Computed values

compound; case; method; remark; result
GeI4 adsorbed on α-cristobalite SiO2(101) with 4.9 single silanols per nm²; coverage 0.61 per nm², intact; r²SCAN+rVV10; -; "surface distortion energy 0.13 eV; adsorbate deformation energy 0.02 eV; adsorbate-slab interaction energy, excluding deformation energies -0.82 eV; nonlocal correlation contribution to the adsorption energy (dispersion) -0.42 eV; zero-point energy change upon adsorption (ΔZPE) 0.01 eV; highest harmonic wavenumber of the adsorbate 266 1/cm"
a free-standing (110) film of 16 cation layers cut from monoclinic (P21/c) HfO2; bare; r²SCAN+rVV10; not checked against measurements; "ECoN in cation layer 7 from the surface (mean of both sides) 6.8; ECoN in cation layer 8 from the surface (mean of both sides) 6.8"